compound, system, functional, remark, result
gaseous As(OMe)3, name: trimethoxyarsine, G0W0@ωB97X-D3(BJ)//ωB97X-D3(BJ), -, "IE of occupied level 7, numbered from the top with degenerate levels merged 14.9 eV; IE of occupied level 8, numbered from the top with degenerate levels merged 15.2 eV; IE of occupied level 9, numbered from the top with degenerate levels merged 15.4 eV; IE of occupied level 10, numbered from the top with degenerate levels merged 15.8 eV; IE of occupied level 11, numbered from the top with degenerate levels merged 16.4 eV; IE of occupied level 12, numbered from the top with degenerate levels merged 19.2 eV"
gaseous Sn(NMe2), name: (dimethylamido)tin, G0W0@ωB97X-D3(BJ)//ωB97X-D3(BJ), not checked against measurements, "IE of occupied level 7, numbered from the top with degenerate levels merged 13.7 eV; IE of occupied level 8, numbered from the top with degenerate levels merged 13.8 eV; IE of occupied level 9, numbered from the top with degenerate levels merged 15.1 eV; IE of occupied level 10, numbered from the top with degenerate levels merged 15.4 eV; IE of occupied level 11, numbered from the top with degenerate levels merged 16.3 eV; IE of occupied level 12, numbered from the top with degenerate levels merged 20.1 eV"
gaseous CH2OH, name: hydroxymethyl radical, G0W0@ωB97X-D3(BJ)//ωB97X-D3(BJ), not checked against measurements, "IE of occupied level 7, numbered from the top with degenerate levels merged 18.3 eV; IE of occupied level 8, numbered from the top with degenerate levels merged 21.8 eV; IE of occupied level 9, numbered from the top with degenerate levels merged 22.6 eV; IE of occupied level 10, numbered from the top with degenerate levels merged 33.1 eV"
gaseous RhCl2(OH), name: dichloro(hydroxo)rhodium, G0W0@ωB97X-D3(BJ)//ωB97X-D3(BJ), not checked against measurements; a ground state's spin is unsure, "IE of occupied level 7, numbered from the top with degenerate levels merged 13.5 eV; IE of occupied level 8, numbered from the top with degenerate levels merged 13.7 eV; IE of occupied level 9, numbered from the top with degenerate levels merged 14.4 eV; IE of occupied level 10, numbered from the top with degenerate levels merged 14.6 eV; IE of occupied level 11, numbered from the top with degenerate levels merged 18.1 eV; IE of occupied level 12, numbered from the top with degenerate levels merged 24.9 eV"
gaseous Si(OSiH3), name: (siloxo)silicon, G0W0@ωB97X-D3(BJ)//ωB97X-D3(BJ), not checked against measurements, "IE of occupied level 7, numbered from the top with degenerate levels merged 14.4 eV; IE of occupied level 8, numbered from the top with degenerate levels merged 14.6 eV; IE of occupied level 9, numbered from the top with degenerate levels merged 16.4 eV; IE of occupied level 10, numbered from the top with degenerate levels merged 16.6 eV; IE of occupied level 11, numbered from the top with degenerate levels merged 19.5 eV; IE of occupied level 12, numbered from the top with degenerate levels merged 30.4 eV"
gaseous VCl4, name: vanadium tetrachloride, G0W0@ωB97X-D3(BJ)//ωB97X-D3(BJ), not checked against measurements, "IE of occupied level 7, numbered from the top with degenerate levels merged 13.7 eV; IE of occupied level 8, numbered from the top with degenerate levels merged 13.9 eV; IE of occupied level 9, numbered from the top with degenerate levels merged 14.3 eV; IE of occupied level 10, numbered from the top with degenerate levels merged 25.3 eV; IE of occupied level 11, numbered from the top with degenerate levels merged 25.8 eV"
gaseous Bi(SH)2, name: bis(sulfanyl)bismuth, G0W0@ωB97X-D3(BJ)//ωB97X-D3(BJ), not checked against measurements, "IE of occupied level 7, numbered from the top with degenerate levels merged 11.2 eV; IE of occupied level 8, numbered from the top with degenerate levels merged 13.5 eV; IE of occupied level 9, numbered from the top with degenerate levels merged 14.1 eV; IE of occupied level 10, numbered from the top with degenerate levels merged 17.7 eV; IE of occupied level 11, numbered from the top with degenerate levels merged 18.5 eV; IE of occupied level 12, numbered from the top with degenerate levels merged 21.9 eV"
gaseous MoOF, name: fluorooxomolybdenum, G0W0@ωB97X-D3(BJ)//ωB97X-D3(BJ), not checked against measurements, "IE of occupied level 7, numbered from the top with degenerate levels merged 15.2 eV; IE of occupied level 8, numbered from the top with degenerate levels merged 16.0 eV; IE of occupied level 9, numbered from the top with degenerate levels merged 28.4 eV; IE of occupied level 10, numbered from the top with degenerate levels merged 35.5 eV"
gaseous IrH(PF3)2, name: hydridobis(trifluorophosphine)iridium, G0W0@ωB97X-D3(BJ)//ωB97X-D3(BJ), not checked against measurements, "IE of occupied level 7, numbered from the top with degenerate levels merged 15.8 eV; IE of occupied level 8, numbered from the top with degenerate levels merged 16.3 eV; IE of occupied level 9, numbered from the top with degenerate levels merged 17.4 eV; IE of occupied level 10, numbered from the top with degenerate levels merged 18.6 eV; IE of occupied level 11, numbered from the top with degenerate levels merged 18.8 eV; IE of occupied level 12, numbered from the top with degenerate levels merged 19.4 eV"
gaseous Rh(Me-amd)(CO)2, "name: dicarbonyl(N,N'-dimethylacetamidinato)rhodium", G0W0@ωB97X-D3(BJ)//ωB97X-D3(BJ), not checked against measurements, "IE of occupied level 7, numbered from the top with degenerate levels merged 11.2 eV; IE of occupied level 8, numbered from the top with degenerate levels merged 12.0 eV; IE of occupied level 9, numbered from the top with degenerate levels merged 13.7 eV; IE of occupied level 10, numbered from the top with degenerate levels merged 14.2 eV; IE of occupied level 11, numbered from the top with degenerate levels merged 14.5 eV; IE of occupied level 12, numbered from the top with degenerate levels merged 14.9 eV"
gaseous SiF3(NHMe), name: trifluoro(methylamino)silane, G0W0@ωB97X-D3(BJ)//ωB97X-D3(BJ), -, "IE of occupied level 7, numbered from the top with degenerate levels merged 16.9 eV; IE of occupied level 8, numbered from the top with degenerate levels merged 18.1 eV; IE of occupied level 9, numbered from the top with degenerate levels merged 18.3 eV"
gaseous Rh(MeCp), name: (methylcyclopentadienyl)rhodium, G0W0@ωB97X-D3(BJ)//ωB97X-D3(BJ), not checked against measurements, "IE of occupied level 7, numbered from the top with degenerate levels merged 9.0 eV; IE of occupied level 8, numbered from the top with degenerate levels merged 10.1 eV; IE of occupied level 9, numbered from the top with degenerate levels merged 12.2 eV; IE of occupied level 10, numbered from the top with degenerate levels merged 12.4 eV; IE of occupied level 11, numbered from the top with degenerate levels merged 12.6 eV; IE of occupied level 12, numbered from the top with degenerate levels merged 12.8 eV"
gaseous Al(NMe2)2, name: bis(dimethylamido)aluminium, G0W0@ωB97X-D3(BJ)//ωB97X-D3(BJ), not checked against measurements, "IE of occupied level 7, numbered from the top with degenerate levels merged 12.9 eV; IE of occupied level 8, numbered from the top with degenerate levels merged 13.7 eV; IE of occupied level 9, numbered from the top with degenerate levels merged 14.9 eV; IE of occupied level 10, numbered from the top with degenerate levels merged 15.1 eV; IE of occupied level 11, numbered from the top with degenerate levels merged 15.4 eV; IE of occupied level 12, numbered from the top with degenerate levels merged 15.6 eV"
gaseous Ni(CO)2(N2), name: dicarbonyl(dinitrogen)nickel, G0W0@ωB97X-D3(BJ)//ωB97X-D3(BJ), not checked against measurements, "IE of occupied level 7, numbered from the top with degenerate levels merged 15.7 eV; IE of occupied level 8, numbered from the top with degenerate levels merged 15.9 eV; IE of occupied level 9, numbered from the top with degenerate levels merged 16.4 eV; IE of occupied level 10, numbered from the top with degenerate levels merged 16.9 eV; IE of occupied level 11, numbered from the top with degenerate levels merged 19.0 eV; IE of occupied level 12, numbered from the top with degenerate levels merged 20.0 eV"
gaseous PHEt, name: ethylhydridophosphorus, G0W0@ωB97X-D3(BJ)//ωB97X-D3(BJ), not checked against measurements, "IE of occupied level 7, numbered from the top with degenerate levels merged 15.2 eV; IE of occupied level 8, numbered from the top with degenerate levels merged 15.8 eV; IE of occupied level 9, numbered from the top with degenerate levels merged 18.2 eV; IE of occupied level 10, numbered from the top with degenerate levels merged 18.8 eV; IE of occupied level 11, numbered from the top with degenerate levels merged 21.3 eV; IE of occupied level 12, numbered from the top with degenerate levels merged 24.7 eV"
gaseous i-C4H10, name: isobutane, G0W0@ωB97X-D3(BJ)//ωB97X-D3(BJ), -, "IE of occupied level 7, numbered from the top with degenerate levels merged 18.9 eV"
gaseous Fe(CO)4(N2), name: tetracarbonyl(dinitrogen)iron, G0W0@ωB97X-D3(BJ)//ωB97X-D3(BJ), not checked against measurements, "IE of occupied level 7, numbered from the top with degenerate levels merged 16.5 eV; IE of occupied level 8, numbered from the top with degenerate levels merged 17.0 eV; IE of occupied level 9, numbered from the top with degenerate levels merged 17.3 eV; IE of occupied level 10, numbered from the top with degenerate levels merged 18.9 eV; IE of occupied level 11, numbered from the top with degenerate levels merged 19.5 eV; IE of occupied level 12, numbered from the top with degenerate levels merged 20.8 eV"
gaseous TiF4(OH2), name: aquatetrafluorotitanium, G0W0@ωB97X-D3(BJ)//ωB97X-D3(BJ), not checked against measurements, "IE of occupied level 7, numbered from the top with degenerate levels merged 16.4 eV; IE of occupied level 8, numbered from the top with degenerate levels merged 17.4 eV; IE of occupied level 9, numbered from the top with degenerate levels merged 20.9 eV; IE of occupied level 10, numbered from the top with degenerate levels merged 34.4 eV; IE of occupied level 11, numbered from the top with degenerate levels merged 36.0 eV"
gaseous SnH2Br, name: bromodihydridotin, G0W0@ωB97X-D3(BJ)//ωB97X-D3(BJ), not checked against measurements, "IE of occupied level 7, numbered from the top with degenerate levels merged 12.3 eV; IE of occupied level 8, numbered from the top with degenerate levels merged 12.7 eV; IE of occupied level 9, numbered from the top with degenerate levels merged 16.4 eV; IE of occupied level 10, numbered from the top with degenerate levels merged 17.0 eV; IE of occupied level 11, numbered from the top with degenerate levels merged 23.8 eV"
gaseous Zr(OMe)4(OH2), name: aquatetramethoxozirconium, G0W0@ωB97X-D3(BJ)//ωB97X-D3(BJ), not checked against measurements, "IE of occupied level 7, numbered from the top with degenerate levels merged 15.0 eV; IE of occupied level 8, numbered from the top with degenerate levels merged 15.0 eV; IE of occupied level 9, numbered from the top with degenerate levels merged 15.1 eV; IE of occupied level 10, numbered from the top with degenerate levels merged 15.3 eV; IE of occupied level 11, numbered from the top with degenerate levels merged 15.4 eV; IE of occupied level 12, numbered from the top with degenerate levels merged 15.6 eV"
gaseous GeEtCl3, name: trichloro(ethyl)germane, G0W0@ωB97X-D3(BJ)//ωB97X-D3(BJ), -, "IE of occupied level 7, numbered from the top with degenerate levels merged 14.2 eV; IE of occupied level 8, numbered from the top with degenerate levels merged 14.4 eV; IE of occupied level 9, numbered from the top with degenerate levels merged 15.5 eV; IE of occupied level 10, numbered from the top with degenerate levels merged 16.4 eV; IE of occupied level 11, numbered from the top with degenerate levels merged 17.9 eV"
gaseous Ir(PF3), name: (trifluorophosphine)iridium, G0W0@ωB97X-D3(BJ)//ωB97X-D3(BJ), not checked against measurements, "IE of occupied level 7, numbered from the top with degenerate levels merged 14.1 eV; IE of occupied level 8, numbered from the top with degenerate levels merged 15.6 eV; IE of occupied level 9, numbered from the top with degenerate levels merged 16.0 eV; IE of occupied level 10, numbered from the top with degenerate levels merged 17.2 eV; IE of occupied level 11, numbered from the top with degenerate levels merged 18.5 eV; IE of occupied level 12, numbered from the top with degenerate levels merged 19.2 eV"
gaseous BMe(OH2), name: aqua(methyl)boron, G0W0@ωB97X-D3(BJ)//ωB97X-D3(BJ), not checked against measurements, "IE of occupied level 7, numbered from the top with degenerate levels merged 24.2 eV; IE of occupied level 8, numbered from the top with degenerate levels merged 31.0 eV"
gaseous SiH2FI, name: fluoroiodosilane, G0W0@ωB97X-D3(BJ)//ωB97X-D3(BJ), -, "IE of occupied level 7, numbered from the top with degenerate levels merged 19.2 eV"
gaseous GeH2(GeH3), name: (germyl)dihydridogermanium, G0W0@ωB97X-D3(BJ)//ωB97X-D3(BJ), not checked against measurements, "IE of occupied level 7, numbered from the top with degenerate levels merged 16.8 eV; IE of occupied level 8, numbered from the top with degenerate levels merged 17.3 eV; IE of occupied level 9, numbered from the top with degenerate levels merged 19.1 eV"
gaseous HfF3Cl, name: chlorotrifluorohafnium, G0W0@ωB97X-D3(BJ)//ωB97X-D3(BJ), not checked against measurements, "IE of occupied level 7, numbered from the top with degenerate levels merged 36.5 eV"
gaseous IrO(OH), name: hydroxooxoiridium, G0W0@ωB97X-D3(BJ)//ωB97X-D3(BJ), not checked against measurements, "IE of occupied level 7, numbered from the top with degenerate levels merged 29.9 eV; IE of occupied level 8, numbered from the top with degenerate levels merged 32.5 eV"
gaseous HfCp(OH), name: (cyclopentadienyl)(hydroxo)hafnium, G0W0@ωB97X-D3(BJ)//ωB97X-D3(BJ), not checked against measurements; spin-contaminated, "IE of occupied level 7, numbered from the top with degenerate levels merged 16.5 eV; IE of occupied level 8, numbered from the top with degenerate levels merged 17.7 eV; IE of occupied level 9, numbered from the top with degenerate levels merged 18.1 eV; IE of occupied level 10, numbered from the top with degenerate levels merged 22.7 eV; IE of occupied level 11, numbered from the top with degenerate levels merged 27.1 eV; IE of occupied level 12, numbered from the top with degenerate levels merged 29.6 eV"
gaseous Cu(PH3), name: (phosphine)copper, G0W0@ωB97X-D3(BJ)//ωB97X-D3(BJ), not checked against measurements, "IE of occupied level 7, numbered from the top with degenerate levels merged 12.6 eV; IE of occupied level 8, numbered from the top with degenerate levels merged 14.8 eV; IE of occupied level 9, numbered from the top with degenerate levels merged 22.0 eV"
gaseous Ni(OAc), name: (acetato)nickel, G0W0@ωB97X-D3(BJ)//ωB97X-D3(BJ), not checked against measurements, "IE of occupied level 7, numbered from the top with degenerate levels merged 10.7 eV; IE of occupied level 8, numbered from the top with degenerate levels merged 10.9 eV; IE of occupied level 9, numbered from the top with degenerate levels merged 11.3 eV; IE of occupied level 10, numbered from the top with degenerate levels merged 11.4 eV; IE of occupied level 11, numbered from the top with degenerate levels merged 11.8 eV; IE of occupied level 12, numbered from the top with degenerate levels merged 13.5 eV"
gaseous AuMe(N2), name: (dinitrogen)(methyl)gold, G0W0@ωB97X-D3(BJ)//ωB97X-D3(BJ), not checked against measurements, "IE of occupied level 7, numbered from the top with degenerate levels merged 20.8 eV; IE of occupied level 8, numbered from the top with degenerate levels merged 21.6 eV; IE of occupied level 9, numbered from the top with degenerate levels merged 36.0 eV"
gaseous GeH3(OMe), name: methoxygermane, G0W0@ωB97X-D3(BJ)//ωB97X-D3(BJ), not checked against measurements, "IE of occupied level 7, numbered from the top with degenerate levels merged 22.4 eV; IE of occupied level 8, numbered from the top with degenerate levels merged 30.7 eV"